formula  space group  case  functional  distance between the C-C neighbours that the load stretches most (at 10% biaxial strain) [Å]  distance between the C-C neighbours that the load stretches most (at 12% biaxial strain) [Å]  distance between the C-C neighbours that the load stretches most (at 14% biaxial strain) [Å]  distance between the C-C neighbours that the load stretches most (at 16% biaxial strain) [Å]  distance between the C-C neighbours that the load stretches most (at 18% biaxial strain) [Å]  distance between the C-C neighbours that the load stretches most (at 20% biaxial strain) [Å]
C  Fd-3m  in biaxial tension in (100), equal strains in the plane, free along its normal  DFT-r2SCAN  1.636  1.655  1.675  1.695  1.715  1.735